Computed values

At the HSE level, ZrTi6N7 [I4/mmm] shows an energy of formation of -1.80 eV/atom.